First-principles data

At the r²SCAN level, interstitial B in akimotoite (MgSiO3) (R-3) shows a ΔM_tot of the cell on adding one B atom of 1 Bohr magnetons.
According to r2SCANh, monoclinic Ta2Zn2O7 (C2/m, #12) (no spin) has a formation enthalpy of -2.50 eV/atom.
At the r²SCAN level, rhombohedral Hf8C4N (R-3m, #166) shows a calculated bandgap energy of 0.00 eV.
At the r²SCAN level, hexagonal SnPdNd (P-62m, #189) (remark: 4f moments left out) shows a magnetic moment per atom of 0.00 Bohr magnetons per atom.
According to HSEsol, KGe3As3 (Pnma) has a calculated smallest direct band-gap energy Eg,dir of 1.47 eV, a crystallographic density Dx of 4.42 g/cc and a formation energy with respect to competing phases of 11 meV/atom.
According to r2SCAN+rVV10, a (230)-oriented surface of monoclinic In2MgGeN4 (Pc, #7) (remark: may be polar) has a surface energy γ of 1.87 J/m².
At the r²SCAN level, rhombohedral Ir4Fe5 (R-3m, #166) shows an average volume per atom of 13.2 Å³/atom.
According to r²SCAN, a (01-18)-oriented surface of rhombohedral Ti4CN3 (R-3m, #166) has a work function of 3.04 eV.